Simulation summary

LaCuZn (Imma, No. 74) / r²SCAN / K$_0$ 68 GPa
Ba$_2$Cu$_2$ThTe$_5$ (C2/m, No. 12) / Boltzmann equation in r2SCAN+rVV10 / coherence fraction κ$_C$/(κ$_P$ + κ$_C$) at 300 K in vdW-corrected r2SCAN 7.86 % / κ$_L$,max/κ$_L$,min at 300 K (r2SCAN, BTE) 2.00 / r2SCAN BTE phonon thermal conductivity κ$_{ph}$ in the direction of poorest heat conduction at 300 K 1.03 W/mK / mean relative phonon linewidth at 300 K (dispersion-corrected r2SCAN) 2.4 % / direction-averaged lattice contribution to the thermal conductivity at 300 K from Boltzmann transport theory at the r2SCAN level 1.42 W/mK